Computed values

an SnS-type monolayer of SnSe (in a form with the polar displacement along the diagonal, on its own relaxed lattice) was studied in r2SCAN+rVV10 (remark: not checked against measurements), where its total energy with respect to the polar structure equals 15.59 meV per 4-atom cell. Within r²SCAN, monolayer SnTe in the SnS structure (at +4% biaxial strain, in a form with the cell's two metals shifted opposite ways, on the polar form's lattice) (remark: not checked against measurements) is found to have a total energy with respect to the polar structure of 86.44 meV per 4-atom cell. Within GGA-PBEsol, monolayer GeSe in the SnS structure (at +2% strain along the armchair axis with the other axis held, in a form with no polar shift, on the polar form's lattice) (remark: not checked against measurements) is found to have a total energy with respect to the polar structure of 59.24 meV per 4-atom cell. monolayer GeS in the SnS structure (at -1% biaxial strain, in a form with no polar shift, on the polar form's lattice) was studied in r2SCAN+rVV10 (remark: not checked against measurements; the gap closes away from the polar form, so it's sensitive to the k-mesh), where its total energy with respect to the polar structure equals 826.55 meV per 4-atom cell. Within r2SCAN+rVV10, an SnS-type monolayer of SnS (at +1% biaxial strain, in a form with the cell's two metals shifted opposite ways, on the polar form's lattice) (remark: not checked against measurements) is found to have a total energy with respect to the polar structure of 81.90 meV per 4-atom cell.